DFT results

r2SCAN meta-GGA run on InGaZnO4 (R3m) with W on 6.25% of the Ga sites (7.7×10²⁰ cm⁻³), crystal with Ga and Zn in separate layers, periodic array of neutral dopants, at the undoped r2SCAN lattice, site symmetry 3m, no spin-orbit coupling (remark: not checked against measurements; another form is close in energy, and other methods may prefer it) finished: centroid of the minority-spin W d resonance in the conduction band, measured from the valence band maximum = 4.42 eV, onset of the minority-spin W d-derived conduction-band states above the VBM = 4.23 eV, minority-spin W d CB-resonance top, E − E_VBM = 4.66 eV, occupancy f of the W-d level in the CB (minority spin) = 0.0 %, minority-spin W d conduction-band level weight on W = 54 %